When an O atom (bonded to 1 In, 1 Ga and 2 Zn; 2.68 Å from the defect) at an O vacancy holding one H (charge +1; as H on metal; the missing O was bonded to 1 In, 1 Ga and 2 Zn; nearest metals Zn at 1.7 Å, Zn at 1.9 Å, Ga at 2.2 Å, In at 2.5 Å and Zn at 3.1 Å) in reduced-density amorphous InGaZnO4 (ρ = 4.75 g cm⁻³) is calculated with r2SCAN meta-GGA (remark: not checked against measurements; a learned potential made the glass; without the cell's charged background, about 0.2 eV higher per unit of positive charge; with the core hole its sign may differ), the initial-state O 1s core-level binding energy shift relative to the O average in the defect-free film is 0.09 eV and the initial-state contribution to the O 1s binding energy shift, referenced to the same atom with no defect present is 0.03 eV.